Calculated properties

At the r²SCAN level, titanium monoboride(010) (space group Cmcm, orthorhombic) shows an E_surf of 2.1 J m⁻².
According to r2SCAN+U, Sr4Ca3HgCo4(PO4)8 (space group P1, triclinic) has a B0 of 83 GPa.
At the r²SCAN level, ordered Mg0.75Cd0.25S(010) (space group Pmn2_1, orthorhombic) shows an E_surf of 0.6 J m⁻².
According to r2SCAN+rVV10, the (100) surface of Rb2InGe4As7 (space group Pmn21) has an E_surf of 0.3 J m⁻².
At the r²SCAN level, the samarium copper germanide SmCuGe (space group P6_3/mmc, hexagonal) (remark: 4f moments left out) shows a total magnetic moment per atom of 0.0 μ_B/atom.
At the r2SCAN+rVV10 level, the Ba-Pd-Al compound Ba2PdAl (space group R3m, rhombohedral) shows a ρ of 4.44 g cm⁻³, a decomposition energy (negative if stable) of 38 meV per atom, an E_coh of 3.60 eV atom⁻¹ and a N(EF) of 0.75 per eV per atom.
According to HSEsol, Zn16SnSi16Sb31 (space group C2) has an atomic volume of 27 Å³ per atom.
According to r²SCAN, the H interstitial in zirconium gallium carbide Zr4GaC2 (space group Cmcm, orthorhombic) has an interstitial hydrogen binding energy of 1.08 eV, an effective volume of one added hydrogen atom of 1.2 Å3 and a change in total magnetic moment of the cell on adding one H atom of 0.00 μB.
According to r²SCAN, a (116) slab of neodymium copper germanide NdCu2Ge2 (space group I4/mmm, tetragonal) has a work function of 3.9 eV.
At the r²SCAN level, a (10-17) slab of Pd-Al compound Pd6Al (space group R-3m, rhombohedral) shows an E_surf of 1.5 J m⁻².
At the r²SCAN level, a (20-3) slab of Ca-La-Ir compound CaLa8Ir4 (space group C2/m, monoclinic) (remark: perhaps lowered by a distortion) shows an E_surf of 0.6 J m⁻².
At the r²SCAN level, Cu2ZnS3 (space group P63/mmc) (no spin) shows a ρ of 4.54 g cm⁻³, an E_coh of 3.35 eV atom⁻¹ and a N(EF) of 0.158 per eV per atom.